Simulation summary

Formula; Case; Theory; Remark; Result
a-SiO2 (4.1 OH/nm²); "reaction [CHO2]* + MoCl5 → Cl* + [CHO2]MoCl4 at a full inhibitor layer of HCOOH (bound by HCOOH + OH* → CHO2* + H2O; 4.1 per nm²), less one molecule per cell,, lateral cell area 1.45 nm², under 10 Pa of gas"; transition-state theory on optB88-vdW//r2SCAN+rVV10; "not checked against measurements; a higher saddle may lie on the way; an unconfirmed saddle; one patch of a glass that a learned potential made; the separated products may be too high; the slab has a lower form; with estimated vibrations"; "log10 of the net rate per site in s⁻¹ at 250 °C, ignoring competing reactions -2.7; log10 of the net rate per site in s⁻¹ at 400 °C, ignoring competing reactions -2.5; log10 of the net rate per site in s⁻¹ at 550 °C, ignoring competing reactions -2.3"
bare Ru(0001); "reaction [C2H3O2]* + AlMe2(OiPr) → Me* + [C2H3O2]AlMe(OiPr)* (AlMe2(OiPr) = isopropoxodimethylaluminium) at a full inhibitor layer of acetic acid (bound by AcOH → C2H3O2* + ½ H2; 7.6 per nm²), less one molecule per cell,, 1.57 nm² cell, gas at 10 Pa"; transition-state theory on optB88-vdW//r2SCAN+rVV10; "not checked against measurements; the product can fall back, so it assumes a further step that takes 1 s; with estimated vibrations"; "log10 of the net rate per site in s⁻¹ at 150 °C, ignoring competing reactions 3.5; log10 of the net rate per site in s⁻¹ at 250 °C, ignoring competing reactions 1.9; log10 of the net rate per site in s⁻¹ at 350 °C, ignoring competing reactions -0.7"